Simulation summary

HSE06 run on interstitial-type H defect near the boundary of non-crystalline La2O3 on non-crystalline SiO2, 2.8 Å into the amorphous La2O3 from interface 1, bonded to 1 La + 1 O at charge +1, bonded to 4 La at charge -1 (remark: one site in one model; a metastable level; the H stays a proton, with its electrons on the stack's own atoms; not converged with the cell's size; its depth differs with its charge; this method missed its lab check) finished: trap energy ET − EV for the 0/-1 transition, with respect to the a-La2O3 valence band = 2.34 eV, EC − Et (0/-1, a-La2O3) = 2.38 eV, trap energy ET − EV for the 0/-1 transition, with respect to the a-SiO2 valence band = 4.44 eV, EC − Et (0/-1, a-SiO2) = 3.03 eV